Crystal, System, Functional, Remark, ¹⁷O quadrupole coupling C_Q (eQV_zz/h) [MHz], η (EFG)
amorphous In-Ga-Zn oxide (In:Ga:Zn = 1:1:2), "O atom (bonded to 2 In and 1 Ga; 3.50 Å from the defect) at interstitial H (charge +1; as a hydroxyl; nearest metals Zn at 2.3 Å, Ga at 2.4 Å, Ga at 2.7 Å, Zn at 2.9 Å and Zn at 3.1 Å)", r²SCAN, such values missed their lab check; a learned potential made the glass; includes a lasting rearrangement of the glass, 6.04, 0.61